Simulation summary

1. Al2Ir2MnNb2Ni in P-4m2: BLYP (remark: doubtful: it includes the strain energy of another functional's geometry) enthalpy of formation -0.55 eV atom⁻¹
2. Sn4TiSe8Te2 in P3m1: vdW-DF-C09 (remark: doubtful: it includes the strain energy of another functional's geometry) enthalpy of formation -0.45 eV atom⁻¹
3. Rh2Al2Sn in P-3m1: rev-vdW-DF2 enthalpy of formation -0.62 eV atom⁻¹
4. CuGaSe3Zn in Cm, Cm order with 57% unlike pairs: PET-OMat-S (machine-learned potential) enthalpy of formation -0.52 eV atom⁻¹
5. CdSe2Sn4Te3 in R3m: r²SCAN enthalpy of formation -0.35 eV atom⁻¹
6. Co2GeRu2Si in P4mm: RPA@PBEsol (remark: doubtful: it includes the strain energy of another functional's geometry) enthalpy of formation 0.06 eV atom⁻¹
7. SnTiPt2Se8 in P2/m: r2SCAN+rVV10 enthalpy of formation -0.61 eV atom⁻¹
8. C2H6I5SeTa in Cmc21: LDA (remark: doubtful: it includes the strain energy of another functional's geometry) enthalpy of formation -0.43 eV atom⁻¹
9. F7GaRbSc in Immm: r²SCAN enthalpy of formation -3.48 eV atom⁻¹
10. N2SiTi4Zr in P-6m2: WC (remark: doubtful: it includes the strain energy of another functional's geometry) enthalpy of formation -1.17 eV atom⁻¹
11. In5Ga3S8 in P3m1: rev-vdW-DF2 enthalpy of formation -0.63 eV atom⁻¹
12. MnBi2S4 in C2/m, spins ferromagnetic: WC (remark: doubtful: it includes the strain energy of another functional's geometry) enthalpy of formation -0.47 eV atom⁻¹
13. Ag2Cu4In2Ni in C2/m: SOGGA enthalpy of formation 0.01 eV atom⁻¹
14. GeHgNa2S4 in I-42m: optPBE-vdW enthalpy of formation -0.74 eV atom⁻¹
15. Ag5Ti in P4/mmm: WC (remark: doubtful: it includes the strain energy of another functional's geometry) enthalpy of formation 0.02 eV atom⁻¹
16. Cu3Li in Pm-3m: LDA enthalpy of formation -0.01 eV atom⁻¹
17. AgBiTe2 in I-42d: TM enthalpy of formation 0.08 eV atom⁻¹
18. GdInSe2 in R-3m: PBEsol enthalpy of formation -1.28 eV atom⁻¹
19. BiIn2LiSe2 in I-4m2: r2SCAN+SOC enthalpy of formation -0.66 eV atom⁻¹
20. MnFe5Ga6 in Immm: r²SCAN (remark: not the ground state; doubtful) enthalpy of formation -0.07 eV atom⁻¹
21. Cd4PbS3Se2 in I4mm: r2SCAN-L (remark: doubtful: it includes the strain energy of another functional's geometry) enthalpy of formation -0.63 eV atom⁻¹
22. PdPtS6Sn2 in Cm: r2SCAN-L (remark: doubtful: it includes the strain energy of another functional's geometry) enthalpy of formation -0.43 eV atom⁻¹
23. BeCdP4PbSn in I-4: MACE-MPA-0 (machine-learned potential) enthalpy of formation -0.05 eV atom⁻¹
24. ScSi2 in I4/mmm: PBEsol enthalpy of formation -0.38 eV atom⁻¹